First-principles data

With PBEsol, we obtain for ordered Hg$_{0.75}$Zn$_{0.25}$Te (space group Amm2, orthorhombic) a lowest q = 0 optical phonon frequency ν$_{opt}$ (minus sign if imaginary) of 15.95 cm^-1.

With PBEsol, we obtain for TaNb$_2$C (tantalum niobium carbide) (space group Cmmm, orthorhombic) a lowest q = 0 optical phonon frequency ν$_{opt}$ (minus sign if imaginary) of 118.0 cm^-1.

Calculations on Ag$_5$Si (silver silicide) (space group Amm2, orthorhombic) with PET-MAD-S 1.6 (machine-learned potential) yield a lowest q = 0 optical phonon frequency ν$_{opt}$ (minus sign if imaginary) of 45.97 cm^-1.

Calculations on In3Ga3P5As (space group P3m1) with PBEsol yield a lowest q = 0 optical phonon frequency ν$_{opt}$ (minus sign if imaginary) of 35.09 cm^-1.

With SevenNet-l3i5 (machine-learned potential), we obtain for Hg4SeSTe2 (space group I-4) a lowest q = 0 optical phonon frequency ν$_{opt}$ (minus sign if imaginary) of 13.29 cm^-1.

Calculations on ordered Mg$_{0.5}$Zn$_{0.5}$O (space group R3m, rhombohedral) with r2SCAN yield a lowest q = 0 optical phonon frequency ν$_{opt}$ (minus sign if imaginary) of 74.62 cm^-1, an ε$_∞$ (isotropic average) of 3.491 and an isotropically averaged refractive index n(λ → ∞) of 1.868.

With PET-OMat-S (machine-learned potential), we obtain for hcp Mg (space group P63/mmc) a lowest q = 0 optical phonon frequency ν$_{opt}$ (minus sign if imaginary) of 130.9 cm^-1.

With PET-MAD-S 1.6 (machine-learned potential), we obtain for Cd$_5$Pb$_2$Se$_7$ (cadmium lead selenide) (space group R3m, rhombohedral) a lowest q = 0 optical phonon frequency ν$_{opt}$ (minus sign if imaginary) of -27.10 cm^-1.

With MACE-MPA-0 (machine-learned potential), we obtain for In$_7$P$_3$As$_3$Sb (space group Imm2, orthorhombic) a lowest q = 0 optical phonon frequency ν$_{opt}$ (minus sign if imaginary) of 33.42 cm^-1.

With PBEsol, we obtain for the Mg-Ag-Al compound Mg$_5$Ag$_6$Al (space group Immm, orthorhombic) a lowest q = 0 optical phonon frequency ν$_{opt}$ (minus sign if imaginary) of 43.27 cm^-1.

With HSE06, we obtain for LuZrSi$_2$ (lutetium zirconium silicide) (space group Amm2, orthorhombic) a lowest q = 0 optical phonon frequency ν$_{opt}$ (minus sign if imaginary) of 139.4 cm^-1.

With PBEsol, we obtain for the Ir-Pt compound Ir$_6$Pt (space group C2/m, monoclinic) a lowest q = 0 optical phonon frequency ν$_{opt}$ (minus sign if imaginary) of 130.6 cm^-1.

Calculations on La$_2$Pd$_4$P$_3$ (lanthanum palladium phosphide) (space group I$\bar{4}$m2, tetragonal) with MACE-MPA-0 (machine-learned potential) yield a lowest q = 0 optical phonon frequency ν$_{opt}$ (minus sign if imaginary) of 56.83 cm^-1.

With MACE-MPA-0 (machine-learned potential), we obtain for the Ta-Au-Ni compound TaAu$_6$Ni$_2$ (space group C2/m, monoclinic) a lowest q = 0 optical phonon frequency ν$_{opt}$ (minus sign if imaginary) of 44.16 cm^-1.

With PET-OMAD-S (machine-learned potential), we obtain for PbMg$_5$SSe$_5$ (space group R3, rhombohedral) a lowest q = 0 optical phonon frequency ν$_{opt}$ (minus sign if imaginary) of 37.94 cm^-1.

With SevenNet-l3i5 (machine-learned potential), we obtain for Zn$_3$GeS$_4$ (space group Pmm2, orthorhombic) a lowest q = 0 optical phonon frequency ν$_{opt}$ (minus sign if imaginary) of 31.53 cm^-1.

With rev-vdW-DF2, we obtain for GeSSe (space group P63mc) a lowest q = 0 optical phonon frequency ν$_{opt}$ (minus sign if imaginary) of 31.48 cm^-1.

With r2SCAN, we obtain for HgCaPH (space group R$\bar{3}$m, rhombohedral) a lowest q = 0 optical phonon frequency ν$_{opt}$ (minus sign if imaginary) of 49.50 cm^-1.

With r2SCAN, we obtain for Cs$_2$BaCd$_2$Se$_4$ (cesium barium cadmium selenide) (space group C2/m, monoclinic) a lowest q = 0 optical phonon frequency ν$_{opt}$ (minus sign if imaginary) of 35.79 cm^-1.

Calculations on Ba3GaO4F (space group I4/mcm) with SevenNet-l3i5 (machine-learned potential) yield a lowest q = 0 optical phonon frequency ν$_{opt}$ (minus sign if imaginary) of 24.91 cm^-1.

With AM05, we obtain for the Ag-Cu compound Ag$_5$Cu (space group P4/mmm, tetragonal) a lowest q = 0 optical phonon frequency ν$_{opt}$ (minus sign if imaginary) of 68.46 cm^-1.

Calculations on In$_2$Al$_3$AsBi$_4$ (space group R3m, rhombohedral) with PBEsol yield a lowest q = 0 optical phonon frequency ν$_{opt}$ (minus sign if imaginary) of 20.57 cm^-1.

Calculations on the Co-Ni-Cu compound Co$_2$NiCu (space group P4mm, tetragonal) with EAM (force field) yield a lowest q = 0 optical phonon frequency ν$_{opt}$ (minus sign if imaginary) of 139.8 cm^-1.

With r2SCAN, we obtain for B2 W$_{0.5}$Mo$_{0.5}$ (space group Pm$\bar{3}$m, cubic) (+2% biaxial strain in the (001) plane, other dimensions held) a lowest q = 0 optical phonon frequency ν$_{opt}$ (minus sign if imaginary) of 168.5 cm^-1.